We ran r2SCAN+rVV10 on tetragonal NpP2S6 (P42/m) and found that its atomic volume is 25.2 Å³ per atom.
We ran r2SCAN+U on hexagonal RbMnVO4 (P63) and found that its atomic volume is 17.7 Å³ per atom.
We ran r2SCAN on orthorhombic CaSc5Pt6 (Cmmm) and found that its atomic volume is 18.2 Å³ per atom.
We ran r2SCAN+rVV10 on monoclinic Y6InSe3 (P21/m) and found that its atomic volume is 26.9 Å³ per atom.